Simulation summary

| compound | symmetry | system | functional | remark | result |
|---|---|---|---|---|---|
| rhombohedral BaPd₂Au(101̄0) surface | R3̄m | 4.0 Å slab | optB88-vdW | doubtful: it includes the strain energy of another functional's geometry | surface energy 1.05 J/m2 |
| cubic RhPS | P2₁3 | - | SCAN+rVV10 | doubtful: it includes the strain energy of another functional's geometry | formation energy from the elements -0.92 eV/atom |
| monoclinic EuGa(001) surface | C2/m | 15.7 Å slab | HSE | - | theoretical VBM–CBM gap 0.00 eV |
| tetragonal Rh₈Pt(100) surface | I4/mmm | 8.1 Å slab | HSE12s | doubtful: it includes the strain energy of another functional's geometry | surface energy 2.44 J/m2 |
| Mo2CoNi2Si4 | P-3m1 | (10-10) surface, 9.8 Å film | LDA | - | density of states within about 0.2 eV of the Fermi energy 0.724 states/eV per atom |
| orthorhombic Y₅Co₂Cu | Fmmm | point defect Bᵢ⁰, 32-atom supercell, referenced to the pure elements | LDA | doubtful: it includes the strain energy of another functional's geometry | E_form -0.07 eV |
| tetragonal NbIr₅Ga₄ | P4/mmm | - | SevenNet-l3i5 (machine-learned potential) | - | softest optical mode frequency at q = 0 (negative if unstable) 20.19 1/cm |
| W3MoS2Te6 | Pmm2 | Sb substituting for W (site 3 of 3), 1 in 6 | MS1 | doubtful: it includes the strain energy of another functional's geometry | substitutional energy 2.54 eV |
| HfNiSi2 | P4/nmm | - | r2SCAN+rVV10 | - | average volume per atom 14.6 Å^3/atom |
| NiAs-type aluminum arsenide | P63/mmc | Br dopant on an As site, 1-in-24 replacement | GGA-PBEsol | - | substitutional energy -0.59 eV |
| tetragonal NaAgGaAlO₄ | I4̄ | - | LDA | - | average volume per atom 12.4 Å^3/atom |
| monoclinic FeCoPt₃Ni₄ | Cm | - | LDA | doubtful: it includes the strain energy of another functional's geometry | formation energy from the elements -0.06 eV/atom |
| rhombohedral CaNi₂P₂O₈ | R3̄ | point defect Ba_Ca, 1/4 substitution | PBEsol+DMFT | - | long-time d-shell moment in the paramagnet (maximum over sites) 1.876 Bohr magnetons; maximum instantaneous local moment of a d shell 1.908 Bohr magnetons |
| cubic La₃CrO | Pm3̄m | - | LDA | - | net magnetization 0.72 μB per atom |
| orthorhombic BaInP(100) surface | Pnma | 7.6 Å slab | SG4 | doubtful: it includes the strain energy of another functional's geometry | surface energy 0.78 J/m2 |
| tetragonal Hf₂MnIn | P4/mmm | - | r²SCAN | - | theoretical VBM–CBM gap 0.00 eV |
| hexagonal TiMoCN | P6₃mc | point defect V_N⁰, 32-atom supercell, referenced to the pure elements | HSE | doubtful: it includes the strain energy of another functional's geometry | E_form 1.82 eV |
| monoclinic BaPdO₃(100) surface | C2/m | 14.6 Å slab | GGA-PBEsol | - | VBM depth below vacuum 3.85 eV |
| trigonal LiSrZnF₆(112̄0) surface | P312 | 5.1 Å slab | PET-MAD-S 1.6 (machine-learned potential) | - | surface energy 0.49 J/m2 |
| TiSiO4 | P63mc | - | GGA-PBEsol | - | formation energy from the elements -2.96 eV/atom |
| CaPt3P | C2/m | neutral Pt vacancy (9-fold site), 30-atom cell, from the pure elements | GGA-PBEsol | - | E_form 0.93 eV |
| orthorhombic TiVGe(100) surface | Pnma | 6.6 Å slab | GGA-PBEsol | doubtful: the cells may be in different spin or electronic states, so their differences needn't come from the stated change | surface energy 2.86 J/m2 |
| tetragonal MnFeHfSi₂(100) surface | I4̄m2 | 3.7 Å slab | GGA-PBEsol | - | surface energy 2.43 J/m2 |
| BaAg2Ge2 | I4/mmm | (100) surface, 4.6 Å film | HSE | - | theoretical VBM–CBM gap 0.00 eV |
| cubic Ba₂IrO₆(111) surface | Fm3̄m | 14.0 Å slab | GGA-PBEsol | - | E_vac − EF 4.78 eV |
| Zr3AlS | Cmcm | Pb substituting for Zr (15-fold site), 1 in 18 | GGA-PBEsol | - | density of states within about 0.4 eV of the Fermi energy 0.631 states/eV per atom |
| orthorhombic NiPt₃Ag₂Cu₂Al₈ | Fmm2 | - | EAM (force field) | - | average volume per atom 15.0 Å^3/atom |
| tetragonal Ti₄VPd₃(110) surface | P4/mmm | 10.2 Å slab | LDA | - | net magnetization 0.21 μB per atom |
| hexagonal MgCuP(112̄0) surface | P6₃mc | 5.9 Å slab | r²SCAN | doubtful: the cells may differ in a second way, such as a distortion that only some of them made, so their differences needn't come from the stated change | surface energy 0.89 J/m2 |
| In7GaSe8 | R3m | sheet, 1 layer | vdW-DF | - | VBM depth below vacuum 5.98 eV |
| LuScS2Br2 | - | I substituting for Br (next to 2 Lu) in a sheet, 1 in 12 | GGA-PBEsol | - | substitutional energy 0.56 eV |
| hexagonal close-packed Al | - | point defect Nb_Al, x_Nb = 5.56% | WC | doubtful: the k-mesh, or the interpolation on it, may be too coarse | density of states within about 0.4 eV of the Fermi energy 0.430 states/eV per atom |